DFT results

B3N2As (I-4m2), -1.2% uniaxial strain along [001] by PET-OMAD-S (machine-learned potential) → energy difference ΔE with respect to the unstrained lattice 1.708 meV/atom, longitudinal stress in uniaxial tension (+) or compression (−) -5.311 GPa
CoSi2 (No. 140), keeping the CoGe2 lattice by HSE06 → density of states within about 0.4 eV of the Fermi energy 0.270 states/eV per atom, max. Γ phonon freq. (computed cell) 339.0 cm-1